DFT results

Calculations on TiHfCa2O6 in P21/c, monoclinic with r²SCAN yield a mean Bader charge on calcium atoms of 1.60 e, a mean Bader charge on hafnium atoms of 2.66 e, a mean Bader charge on titanium atoms of 2.37 e and a mean Bader charge on oxygen atoms of -1.37 e. With r²SCAN, we obtain for TaP2O7 in P21, monoclinic an E_f of -2.5 eV/atom.